gas-phase dissociation HNEtMe → CH3NHCHCH3 + H, parent molecule: ethylmethylamine / r2SCAN-D4//ωB97X-D3(BJ) (remark: not checked against measurements) / dissociation energy at 0 K: 3.61 eV
the gas-phase dissociation CH2=C=O → CHCO + H, parent molecule: ketene / B2GP-PLYP-D3(BJ)//ωB97X-D3(BJ) (remark: not checked against measurements) / dissociation energy at 0 K: 4.45 eV